{"compound": "elementary step Ir(CH2CHCH2)* + * → Ir(CH2CHCH)* + H* on Ir(100)", "method": "optB88-vdW//rev-vdW-DF2", "remark": "this method puts whole depositions too far uphill", "reaction energy (each species adsorbed separately) [eV]": -0.20}
{"compound": "palladium silicide PdSi", "space_group": "Pnma", "system": "free-standing (100) slab, 0.56 nm thick,, slab of 8 atomic planes cleaved to leave Si 0.97 Å above the underlying Pd plane on each face, conduction along [010] at 300 K", "method": "RPBE on rescaled r²SCAN geometries", "remark": "not checked against measurements", "ballistic conductance per width [G₀/nm]": 3.45, "ballistic conductance per cross-sectional area [×10¹⁵ S/m²]": 0.473, "ratio to the bulk's ballistic conductance per area": 0.973, "ratio to the bulk's conductivity (at the same constant relaxation time)": 0.544}